Compound; Space group; Case; Method; Remark; E_bind (> 0 attractive, < 0 repulsive) [eV]
NiSi; Pnma; As-N pair (As on Si's site and N off-centre on a vacant Ni site), MnP type structure, 96-site supercell, 2.82 Å apart, on lattice sites 2.36 Å apart, sharing no host neighbours, N beside 3 Si and 1 Ni; r²SCAN; "not checked against measurements; may include binding to the vacancy beside N; the interaction reaches far, so further shells and periodic images may matter"; 0.216